DFT results

- amorphous SiO2 with one OH group to six Si (modelled as Si36O75H6), reaction Si-O + HF → Si-F + H-O of one molecule with one Si-O bond, at one 1.64 Å bond picked for a low transition state, with the attacked Si bonded to 4 O, and the leaving O to 2 Si at an angle of 120° to the bond: r2SCAN+rVV10 (remark: this method missed its lab check on reaction energies; the glass is a bond-switching model; counted from a lower form of the glass) ΔE_rxn (vs. free molecule + empty glass, negative = favourable) -0.69 eV
- one Sn atom on free-standing graphene with a divacancy whose 4 rim atoms are alternately substituted by N and O: r2SCAN+rVV10 (remark: not checked against measurements) trans-sheet penetration energy barrier measured from the as-landed position 2.17 eV
- hydrogen at the (10-12)[1-210] symmetric tilt grain boundary in hcp ruthenium, one segregated atom for every 0.69 nm² of boundary: r2SCAN (remark: only its sign was checked against measurements) ΔW_sep per solute atom (Rice-Wang), solute at the most stable site of either fracture surface, negative for embrittlement -0.82 eV, segregation-induced change in ideal work of fracture per unit area, solute at its most stable site on either fracture surface -0.19 J/m²
- 4H-SiC (space group P63mc), P on Si's site next to interstitial O, 4H polytype, charge 0, spin 1/2, on the hexagonal site of Si, about Cs symmetry: PBEsol on HSE06 geometries (remark: this charge is never the stable one) sum of C atomic spin populations 0.35 electrons, sum of O atomic spin populations 0.02 electrons, sum of P atomic spin populations 0.26 electrons, sum of Si atomic spin populations 0.38 electrons
- the gas-phase dissociative electron attachment e⁻ + BCl(AsH3) → B(AsH3) + Cl⁻: CCSD(T)//ωB97X-D3(BJ) (remark: not checked against measurements; the neutral has a lower form) thermochemical threshold Eth(0 K) 1.50 eV
- gas-phase dissociative ionization e⁻ + WCp(CO)2(NO) → W(CO)2(NO) + Cp⁺ + 2 e⁻: PBE0-D3(BJ)//ωB97X-D3(BJ) (remark: not checked against measurements) thermochemical threshold Eth(0 K) 13.86 eV
- α-Al2O3 (0001) (hydroxylated, bridging OH: 15.3 nm⁻²), Cl atom (in Cl2P; bonded to P; accepting an H bond from O; one of 2 alike) of reacted PCl3 (split into Cl2P (on O) and HCl (with H from the slab, with no bond to the surface)), 0.73 nm⁻² coverage: r2SCAN ΔSCF on r2SCAN+rVV10 geometries (remark: its lab check passed, but had no case like this; other products may be lower) binding energy Eb of the chlorine 2p3/2 level with respect to the vacuum level of the surface without adsorbates (calibrated to one measured line) 203.58 eV
- amorphous InGaZnO4 quenched at 270 K/ps, O atom (bonded to 2 In and 1 Ga; to 3 In and 1 Ga without the defect; 3.72 Å from the defect) at an O vacancy holding two H (charge +2; as one H on metal and a hydroxyl; the missing O was bonded to 1 In, 1 Ga and 2 Zn; nearest metals Ga at 1.8 Å, Zn at 2.1 Å, In at 2.3 Å, Zn at 2.5 Å and Zn at 3.3 Å): LAK on r2SCAN geometries (remark: such values missed their lab check; a learned potential made the glass) ¹⁷O C_Q 3.97 MHz
- α-cristobalite SiO2(101) slab terminated with NH2 at 4.9 groups/nm², reaction NH2* + BuSH → SBu* + NH3 (BuSH = butanethiol), 1.63 nm² supercell, gas pressure 10 Pa: transition-state theory on rev-vdW-DF2//r2SCAN+rVV10 (remark: this method missed its lab check on sticking probabilities; a higher saddle may lie on the way; the slab has a lower form; the surface is metastable, as it has a lower form) log10 of the site-normalised net rate (s⁻¹) at 150 °C, parallel reactions not considered -8.0, log10 of the site-normalised net rate (s⁻¹) at 250 °C, parallel reactions not considered -6.9, log10 of the site-normalised net rate (s⁻¹) at 350 °C, parallel reactions not considered -6.1, log10 of the site-normalised net rate (s⁻¹) at 450 °C, parallel reactions not considered -5.6
- gas-phase reaction Al(dmap)(CH3)2 → Al(CH3)2 + dmap, dmap: 1-dimethylamino-2-propoxide: ωB97M-V//PBE0-D3(BJ) (remark: not checked against measurements) molar enthalpy of reaction at 298 K 584.8 kJ mol⁻¹
- LaAlO3 perovskite, (110) film, +2% epitaxial strain, C2/c structure, pseudocubic cell with a ≤ b: PBEsol on r2SCAN+rVV10 geometries (remark: this method missed its lab check) ε∞ along a 4.77, electronic dielectric constant ε∞ along b 4.77, ε∞ (E ∥ c) 4.84
- gaseous Mn(CO)3, name: tricarbonylmanganese: B2GP-PLYP-D3(BJ)//ωB97X-D3(BJ) (remark: this method's mean absolute error is over its lab check's limit; spin-contaminated) AIE 6.46 eV
- an isolated pair of neutral Ca and Ag atoms, lowest electronic state found, head-on collision, by centre-of-mass energy: scalar-relativistic Hartree-Fock (remark: not checked against measurements) distance of closest approach at 1 eV 2.295 Å, distance of closest approach at 3 eV 2.030 Å, distance of closest approach at 10 eV 1.680 Å, distance of closest approach at 30 eV 1.374 Å, distance of closest approach at 100 eV 1.063 Å, distance of closest approach at 300 eV 0.818 Å
- La-doped polar orthorhombic ZrO2 (Pca2₁) with La on 12.5% of cation sites and charge-compensating vacancies on 3.12% of O sites, (001) thin film under +2% biaxial strain, one quasirandom Zr28La4O62 supercell: r2SCAN+rVV10 (remark: the polar phase is strongly distorted) effective coordination of La atoms 7.2, average bond length of La 2.443 Å, effective coordination of Zr atoms 6.3, average bond length of Zr 2.151 Å, effective coordination of O atoms 3.2, average bond length of O 2.168 Å
- orthorhombic HfO2 (space group Pbca, antipolar), film constrained in plane to the (111) net of the polar phase, biaxially strained by +2%, in its own energetically favored orientation: r2SCAN+rVV10 (remark: not checked against measurements) calculated electronic band gap 4.73 eV
- gas-phase dissociative ionization e⁻ + SnMe3(NEt2) → SnMe3⁺ + NEt2 + 2 e⁻: B2GP-PLYP-D3(BJ)//ωB97X-D3(BJ) (remark: not checked against measurements) thermochemical threshold Eth(0 K) 9.04 eV
- initially bare anatase TiO2(101), after replacing 1.7 O per nm² by S, 1.16 nm² slab cell: r2SCAN+rVV10 modification-induced vacuum level shift, measured against the potential deep inside the slab 0.34 eV
- a-ZrO2 between two TiN(001) contacts (5.2 extra O/nm²), O atom (bonded to 2 Ti at 1.90 to 2.03 Å and 1 Zr at 2.11 Å; 1.8 Å into the amorphous ZrO2 from the electrode's outer plane) in a stack: LAK ΔSCF on r2SCAN geometries (remark: atoms' shifts narrowly missed their lab check; one small model of the interface; the shift's zero is unsure by a few tenths of an eV) O 1s XPS chemical shift referenced to the average binding energy of amorphous ZrO2 sites 3 to 5.5 Å from the metal -0.47 eV
- reaction SiH2OC(CH3)(CHC(CH3)(O))* → acac* + SiH2* on Ni/Si-terminated NiSi(010) (axes b < a < c), acac: acetylacetonate: harmonic transition-state theory on RPBE//rev-vdW-DF2 lg(k_fwd/s⁻¹) at 200 °C 12.1, lg(k_fwd/s⁻¹) at 300 °C 12.2, lg(k_fwd/s⁻¹) at 400 °C 12.3, 300 °C reverse rate constant per site at unit coverages, log10(k/s⁻¹) 6.1
- LaF3(0001), ligand transfer F* + SiCl4 → Cl* + SiFCl3, which hands Cl to a top La atom (originally bonded to 9 F; already with 1 Cl in place of as many F), 1.33 nm² cell: ωB97M-V//r2SCAN+rVV10 (remark: not checked against measurements) E_ads before reaction (negative = bound) -0.68 eV
- the reaction Al(C2H5)3Br* + TiBr3* → Al(C2H5)2Br* + Ti(C2H5)Br3* on Al-terminated γ-TiAl(110): harmonic transition-state theory on r2SCAN+rVV10//rev-vdW-DF2 (remark: the same calculation in rev-vdW-DF2 missed its lab check on barriers; the slab's lower magnetic state isn't used) 300 °C reverse rate constant per site at unit coverages, log10(k/s⁻¹) 2.5
- bimolecular oxidative-addition reaction between Pt(CH3)2(CO)2(g) and HCl(g) producing PtH(CH3)2Cl(CO)2(g): ωB97X-D3(BJ) (remark: the path may end in a higher isomer of the product) Cl–H distance in the product (broken bond) 3.98 Å, Cl-H Mayer BO (cleaved bond, product) 0.13, d(Pt–Cl) of the new bond in the product 2.43 Å, Pt-Cl Mayer BO (bond formed, product) 0.64, d(Pt–H) of the new bond in the product 1.56 Å, Pt-H Mayer BO (bond formed, product) 0.81
- initially bare Si(100), with buckled dimers (p(2×2)), after adsorbing 5.1 Br per nm², removal of one surface atom as SiBr2(g), 1.18 nm² cell: HSE06//r2SCAN+rVV10 (remark: not checked against measurements; an upper bound) energy cost of removal at the easiest site found, with any ligands abstracted from the surface 5.09 eV
- monoclinic Al:HfO2 (space group P21/c) with 12.5% Al on the cation sublattice, 3.12% compensating vacancies on the O sublattice and sequential dopant filling of adjacent cation layers perpendicular to the polar phase's c axis, relaxed lattice, Hf28Al4O62 simulation cell: PBEsol mean static dielectric constant at fixed strain 17.8, lowest principal clamped static permittivity ε^S 15.1, intermediate principal component of the static permittivity tensor (clamped) 17.7, maximum principal static dielectric constant, strain-clamped 20.4